Simulation summary

formula	case	theory	remark	tensile (+) or compressive (−) surface stress along the cell's 6.40 Å axis [N/m]	surface stress ⊥ 6.40 Å cell edge (+ tensile, − compressive) [N/m]	magnitude of the surface shear stress along the 6.40 Å cell edge [N/m]
isolated slab of 6 cation layers cleaved from bulk rutile SnO₂ (P42/mnm) along the (100) plane	2 adsorbed NH₃ per face in a 2×1 cell (30 Å²)	r2SCAN+rVV10	not checked against measurements	1.19	-0.40	0.20